Computed values

HSE run on zinc-blende indium(III) phosphide [#216], Hfᵢ migration, path: the lowest for long-range travel, charge +2 (remark: the same calculation in r2SCAN missed its lab check) finished: migration volume (positive if pressure raises the barrier) = -4.0 Å3, strain derivative of the migration barrier for biaxial strain in the (001) plane (tensile positive), minimum over orientations = 13 meV/%, highest slope of migration energy vs. tensile biaxial strain in the (001) plane among hop orientations = 21 meV/%, minimum strain derivative of the migration barrier over orientations, uniaxial stress along [110] (tensile strain positive) = -19 meV/%, largest (most positive) strain coefficient of the migration energy among orientations, under uniaxial tension along [110] = 32 meV/%